At the r²SCAN on r²SCAN+rVV10 geometries level, a C atom (bonded to H, 2 C and Hf; one of 5 alike) of intact adsorbed HfCp(NMe2)3 on amorphous HfO2 with 6.7 OH per nm² (coverage 0.84 per nm²) (remark: one small patch, and a learned potential made the glass; at best metastable, as a reacted form is lower; a bond of the surface opens) shows a net Bader charge of the carbon atom in the ground state of -0.22 e, a QTAIM charge of C in the presence of the core hole, including the hole's charge of -1.28 e, an adsorbate's uptake of Bader electrons in response to core ionisation (overstates the charge transfer) of 0.11 and a peak-to-peak variation of the initial-state carbon 1s shift among like atoms of 0.10 eV.

According to r²SCAN on r²SCAN+rVV10 geometries, a C atom (bonded to 3 H and C; 2.4 Å above the adsorbate-free surface's top heavy atom) of intact adsorbed Si(OEt)4 on Ru(0001)-p(2×2)-O (θ = 1/4, hcp sites) (coverage 0.99 per nm²) has a net Bader charge of the carbon atom in the ground state of 0.00 e.